Crystal  Space group  Case  Method  Remark  Electron affinity [eV]  lab value
ordered BiSbSe$_{1.5}$Te$_{1.5}$  Cm  nanosheet, layer count 1  PBE+D3(BJ)  doubtful  4.69  -
CdCl2  R-3m  sheet, 3 layers  PBEsol+D3(BJ)  -  4.44  -
ordered GaSe$_{0.5}$Te$_{0.5}$  -  nanosheet  PW91  doubtful  3.90  -
zinc-blende InSb  F-43m  (110) surface, 9.2 Å film  WC  -  3.69  electron affinity 4.59 eV (single crystal, (110) face, photoelectric threshold minus gap)
Y$_{2}$Sc$_{2}$Si$_{3}$  P$\bar{6}$m2  (11$\bar{2}$0) surface plane, 4.7 Å slab  r²SCAN  -  3.29  -
BaCdPF  P4/nmm  (100) surface plane, 8.6 Å slab  BLYP  -  1.82  -
2H-stannic sulfide  -  nanosheet, 2-layer stack  PBE0@PBE  -  4.66  SnS2 (P-3m1): electron affinity 4.16 eV (single crystal, 300 K, slight surface contamination, possible band bending, XPS and IPES)
Ga$_{2}$AlSb$_{3}$  P3m1  (11$\bar{2}$0) surface plane, 6.6 Å slab  PBEsol  -  4.55  -
β-trigermanium tetranitride  P6$_{3}$/m  (0001) surface plane, 6.2 Å slab  PBE+D3  -  5.11  -
BaTlSiH  P3m1  (11$\bar{2}$0) surface plane, 6.8 Å slab  HSE06@PBE  -  3.42  -
PtTeS  -  sheet  rSCAN  -  4.48  -
BiSbTe$_{3}$  R3m  nanosheet, 3-layer stack  LDA  -  4.70  -